With r2SCAN+rVV10 with HSE06 band edges, we obtain for Al on Hf's site in HfSnS3 (Pnma) (in the growth that favours it most) an E<sub>f</sub>(q = +1, E<sub>F</sub> = E<sub>VBM</sub>) of 1.47 eV, an E<sub>f</sub>(q = 0, E<sub>F</sub> = E<sub>VBM</sub>) of 1.20 eV and an E<sub>f</sub>(q = -1, E<sub>F</sub> = E<sub>VBM</sub>) of 1.22 eV.

With r2SCAN with HSE06 band edges, we obtain for interstitial Pb in orthorhombic PbZrO<sub>3</sub> (in the growth that favours it most) an E<sub>f</sub>(q = -3, E<sub>F</sub> = E<sub>VBM</sub>) of 15.80 eV and an E<sub>f</sub>(q = -4, E<sub>F</sub> = E<sub>VBM</sub>) of 18.98 eV.